Calculated properties

crystal	symmetry	case	functional	remark	result	lab value
VTi₂TaO₈	Cm	-	GGA-PBEsol	-	mean atomic volume 12.2 Å3/atom	-
β-Si3N4	P63/m	at 10 GPa	WC	-	electron band mass 0.49 m0	Si3N4 (amorphous): electron mass = 0.5 m_e (film, approximate value)
gupeiite (Fe₃Si)	-	-	GGA-PBE	-	ρ 7.399 g cm⁻³; mean nearest-neighbour distance 2.425 angstrom; unit cell dimension a 5.600 angstrom; mean distance d_avg of the 8 nearest atoms from the Si site 2.425 angstrom	density = 7.24 g/cm³ (X-ray), a = 5.64 Å
SnSi5C6	P3m1	-	GGA-PBE	-	mean atomic volume 11.4 Å3/atom	-
ordered Mg₀.₄Cd₀.₆S₀.₂Te₀.₈	Cm	-2.4% axial strain along [010] at fixed cross-section	GGA-PBE	-	electron band mass 0.12 m0	-
ordered In₀.₅Ga₀.₅P₀.₅Sb₀.₅	Pm	-	PET-OMAD-S (machine-learned potential)	-	mean atomic volume 26.9 Å3/atom	-
galena (PbS)	-	biaxially strained by +0.75% in the (001) plane	GGA-PBE	-	strain energy 1.104 meV per atom; mean in-plane stress (negative in compression) 0.973 GPa	-
BeGeCTe	I212121	-	GGA-PBEsol	-	mean atomic volume 16.6 Å3/atom	-
ordered Hf₀.₈₇₅Zr₀.₁₂₅N	P6̄m2	biaxially strained by -1% in the (101̄0) plane	GGA-PBEsol	-	lattice constant c 21.33 angstrom; ρ 13.43 g cm⁻³; mean nearest-neighbour distance 2.231 angstrom; smallest first-neighbour distance of nitrogen 2.224 angstrom; maximum distance from N to its first-shell neighbors 2.271 angstrom; strain perpendicular to the (101̄0) plane 0.541 %	-
Ti₃Si₅C₈	P4̄	-	r²SCAN	-	ρ 3.468 g cm⁻³; mean nearest-neighbour distance 1.919 angstrom; unit cell dimension a 4.512 angstrom; lattice constant c 8.938 angstrom; mean distance d_avg of the 4 nearest atoms from the Ti site 2.031 angstrom	-
ordered Hf₀.₅Zr₀.₅H₂	Imma	-	r²SCAN	doubtful: the cells may differ in a second way, such as a distortion that only some of them made, so their differences needn't come from the stated change	mean atomic volume 8.9 Å3/atom	-
TiVCN	P4/mmm	shear strain of +2.4% between the [001] and [110] directions	GFN1-xTB (tight binding)	-	strain energy 1.906 meV per atom; τ 2.861 GPa	-
PbSi	I-4m2	-	GGA-PBEsol	-	DOS within ~0.2 eV of EF 0.492 states/eV per atom; Fermi-surface average of vF 11.55 10⁵ m/s	-
GaNi₂Nd₄Er	I4/mcm	-	GGA-PBE	-	enthalpy of formation -0.33 eV atom⁻¹	-
InY₂N₃	P3̄m1	-	GGA-PBE	-	single-crystal elastic constant C33 295.8 GPa; single-crystal elastic constant C44 71.82 GPa; Voigt-Reuss-Hill Poisson ratio ν_VRH 0.268; longitudinal wave velocity of the polycrystalline aggregate 6.454 km s⁻¹; transverse sound velocity vt of the polycrystalline aggregate 3.635 km s⁻¹; ΘD (elastic) 497.9 K	-
NbYO₄	P2₁/c	+2.4% axial strain along [001] at fixed cross-section	GGA-PBE	doubtful: the differences between the cells may be largely numerical noise or rounding	hole eff. mass (directional harmonic avg.) 6.438 m0	-
ordered CdSe₀.₇₅S₀.₂₅	P4̄3m	-	PBEsol0	-	calculated band gap 2.13 eV	-
SnPdSc	F4̄3m	-	DFT-LDA	-	mean atomic volume 20.5 Å3/atom	-
NiPdCoMn	Pmmm	biaxially strained by -3% in the (100) plane	DFT-LDA	-	magnetic moment per atom 1.32 μB per atom	-
Zn₂LaB	P6₂22	-	SevenNet-l3i5 (machine-learned potential)	-	enthalpy of formation -0.14 eV atom⁻¹	-
Co₂Mn₂N	Cmmm	-	GGA-PBE	-	DOS within ~0.2 eV of EF 0.707 states/eV per atom; maximum atom-resolved spin moment 2.550 Bohr magnetons	-
Mo2S2SeTe	-	sheet	GGA-PBE	-	electron band mass 0.67 m0	-
low cristobalite (SiO₂)	-	-	non-SCC DFTB (tight binding)	-	structural energy difference relative to the P6222 form -1.74 meV per atom	-
SnNbSe₄	-	two-dimensional crystal, lattice fixed to that of VSnSe₄	GGA-PBE	-	workfunction 5.13 eV	-